Computed values

ωB97M-V//ωB97X-D3(BJ) run on gaseous ZrHCl2⁻, triplet, anion of: dichlorohydridozirconium (remark: the singlet is spin-contaminated, so the true gap may differ much; a ground state's spin is unsure) finished: electronic energy of the singlet relative to the triplet = 0.08 eV
r2SCAN-D4//ωB97X-D3(BJ) run on gaseous ZrCp⁺, triplet, cation of: (cyclopentadienyl)zirconium (remark: the singlet is spin-contaminated, so the true gap is probably about twice this) finished: electronic energy of the singlet relative to the triplet = 0.17 eV
ωB97M-V//ωB97X-D3(BJ) run on gaseous TiH2Cl⁻, triplet, anion of: chlorodihydridotitanium (remark: the singlet is spin-contaminated, so the true gap is probably about twice this) finished: electronic energy of the singlet relative to the triplet = 0.32 eV
ωB97M-V//ωB97X-D3(BJ) run on gaseous MoO(OH)2, name: dihydroxooxomolybdenum (remark: the singlet is spin-contaminated, so the true gap may differ much; a ground state's spin is unsure) finished: electronic energy of the singlet relative to the triplet = 0.08 eV
r2SCAN-D4//ωB97X-D3(BJ) run on gaseous ReI5, name: rhenium pentaiodide (remark: the singlet is spin-contaminated, so the true gap is probably about twice this) finished: electronic energy of the singlet relative to the triplet = 0.27 eV
r2SCAN-D4//ωB97X-D3(BJ) run on gaseous Mo(EtCp)H2⁺, triplet, rearranged, cation of: (ethylcyclopentadienyl)dihydridomolybdenum finished: electronic energy of the singlet relative to the triplet = 0.25 eV, electronic energy of the quintet relative to the triplet = 0.28 eV
B2GP-PLYP-D3(BJ)//ωB97X-D3(BJ) run on gaseous RuBr2(CO), name: dibromo(carbonyl)ruthenium (remark: the singlet is spin-contaminated, so the true gap may differ much) finished: electronic energy of the singlet relative to the triplet = 0.27 eV
ωB97M-V//ωB97X-D3(BJ) run on gaseous Sb(NH2), name: amidoantimony (remark: the singlet is spin-contaminated, so the true gap may differ much; a ground state's spin is unsure) finished: electronic energy of the singlet relative to the triplet = 0.12 eV
PBE0-D3(BJ)//ωB97X-D3(BJ) run on gaseous TiCl2(OH)⁻, triplet, anion of: dichloro(hydroxo)titanium (remark: the singlet is spin-contaminated, so the true gap may differ much; a structure keeps a stray imaginary mode) finished: electronic energy of the singlet relative to the triplet = 0.25 eV
r2SCAN-D4//ωB97X-D3(BJ) run on gaseous GeMe⁻, triplet, anion of: methylgermanium (remark: the singlet is spin-contaminated, so the true gap is probably about twice this) finished: electronic energy of the singlet relative to the triplet = 0.20 eV
r2SCAN-D4//ωB97X-D3(BJ) run on gaseous Ir(PH3)⁻, triplet, anion of: (phosphine)iridium (remark: the singlet is spin-contaminated, so the true gap is probably about twice this; a ground state's spin is unsure) finished: electronic energy of the singlet relative to the triplet = 0.07 eV
r2SCAN-D4//ωB97X-D3(BJ) run on gaseous Bi(NH2), name: amidobismuth (remark: the singlet is spin-contaminated, so the true gap is probably about twice this) finished: electronic energy of the singlet relative to the triplet = 0.26 eV
ωB97M-V//ωB97X-D3(BJ) run on gaseous TiCp(OMe), name: (cyclopentadienyl)(methoxo)titanium (remark: the singlet is spin-contaminated, so the true gap is probably about twice this) finished: electronic energy of the singlet relative to the triplet = 0.29 eV
PBE0-D3(BJ)//ωB97X-D3(BJ) run on gaseous Ti(OiPr)2, name: diisopropoxotitanium (remark: the singlet is spin-contaminated, so the true gap is probably about twice this) finished: electronic energy of the singlet relative to the triplet = 0.43 eV
ωB97M-V//ωB97X-D3(BJ) run on gaseous NiF(dmap), name: (1-dimethylamino-2-propoxo)fluoronickel (remark: the singlet is spin-contaminated, so the true gap may differ much) finished: electronic energy of the singlet relative to the triplet = 0.42 eV
ωB97M-V//ωB97X-D3(BJ) run on gaseous ReOCl2⁺, triplet, cation of: dichlorooxorhenium (remark: the singlet is spin-contaminated, so the true gap may differ much; a ground state's spin is unsure) finished: electronic energy of the singlet relative to the triplet = 0.03 eV
B2GP-PLYP-D3(BJ)//ωB97X-D3(BJ) run on gaseous ZrMeF, name: fluoro(methyl)zirconium (remark: the singlet is spin-contaminated, so the true gap may differ much; a ground state's spin is unsure) finished: electronic energy of the singlet relative to the triplet = 0.08 eV
PBE0-D3(BJ)//ωB97X-D3(BJ) run on gaseous Ti(SH)⁻, triplet, anion of: (sulfanyl)titanium (remark: the singlet is spin-contaminated, so the true gap is probably about twice this) finished: electronic energy of the singlet relative to the triplet = 0.45 eV
PBE0-D3(BJ)//ωB97X-D3(BJ) run on gaseous RhCp(SMe2), name: (cyclopentadienyl)(dimethyl sulfide)rhodium (remark: a ground state's spin is unsure) finished: electronic energy of the singlet relative to the triplet = 0.10 eV
PBE0-D3(BJ)//ωB97X-D3(BJ) run on gaseous MoCl2(CO)2, name: dicarbonyldichloromolybdenum (remark: the singlet is spin-contaminated, so the true gap is probably about twice this) finished: electronic energy of the singlet relative to the triplet = 0.21 eV
ωB97M-V//ωB97X-D3(BJ) run on gaseous Ni(EtCp)⁻, triplet, anion of: (ethylcyclopentadienyl)nickel (remark: the singlet is spin-contaminated, so the true gap is probably about twice this; a ground state's spin is unsure) finished: electronic energy of the singlet relative to the triplet = 0.07 eV
B2GP-PLYP-D3(BJ)//ωB97X-D3(BJ) run on gaseous Si(NCO)⁻, triplet, anion of: (isocyanato)silicon (remark: the singlet is spin-contaminated, so the true gap is probably about twice this) finished: electronic energy of the singlet relative to the triplet = 0.21 eV
B2GP-PLYP-D3(BJ)//ωB97X-D3(BJ) run on gaseous Ni(dmamp)⁻, triplet, anion of: (1-dimethylamino-2-methyl-2-propoxo)nickel (remark: the singlet is spin-contaminated, so the true gap is probably about twice this; a ground state's spin is unsure; an electronic state is unsure) finished: electronic energy of the singlet relative to the triplet = -0.69 eV
ωB97M-V//ωB97X-D3(BJ) run on gaseous Co(C2H4)⁻, triplet, anion of: (ethylene)cobalt (remark: the singlet is spin-contaminated, so the true gap may differ much; a ground state's spin is unsure; spin-contaminated) finished: electronic energy of the singlet relative to the triplet = 0.26 eV
r2SCAN-D4//ωB97X-D3(BJ) run on gaseous WMe4, name: tetramethyltungsten (remark: the singlet is spin-contaminated, so the true gap is probably about twice this) finished: electronic energy of the singlet relative to the triplet = 0.45 eV
r2SCAN-D4//ωB97X-D3(BJ) run on gaseous WF(OH), name: fluoro(hydroxo)tungsten (remark: the singlet is spin-contaminated, so the true gap is probably about twice this; a ground state's spin is unsure) finished: electronic energy of the singlet relative to the triplet = -0.12 eV
r2SCAN-D4//ωB97X-D3(BJ) run on gaseous OsO2, name: osmium dioxide (remark: the singlet is spin-contaminated, so the true gap is probably about twice this) finished: electronic energy of the singlet relative to the triplet = 0.24 eV
PBE0-D3(BJ)//ωB97X-D3(BJ) run on gaseous RhBr2⁺, triplet, cation of: rhodium dibromide (remark: the singlet is spin-contaminated, so the true gap is probably about twice this; a ground state's spin is unsure) finished: electronic energy of the singlet relative to the triplet = 0.20 eV
r2SCAN-D4//ωB97X-D3(BJ) run on gaseous V(OMe)3, name: trimethoxovanadium (remark: the singlet is spin-contaminated, so the true gap may differ much) finished: electronic energy of the singlet relative to the triplet = 0.27 eV
PBE0-D3(BJ)//ωB97X-D3(BJ) run on gaseous Mo(O)HCl, name: chlorohydridooxomolybdenum (remark: the singlet is spin-contaminated, so the true gap is probably about twice this) finished: electronic energy of the singlet relative to the triplet = 0.33 eV
PBE0-D3(BJ)//ωB97X-D3(BJ) run on gaseous NbF3, name: niobium trifluoride (remark: the singlet is spin-contaminated, so the true gap may differ much; a ground state's spin is unsure) finished: electronic energy of the singlet relative to the triplet = 0.16 eV
PBE0-D3(BJ)//ωB97X-D3(BJ) run on gaseous NiOBr⁻, triplet, anion of: bromooxonickel (remark: the singlet is spin-contaminated, so the true gap is probably about twice this) finished: electronic energy of the singlet relative to the triplet = 0.48 eV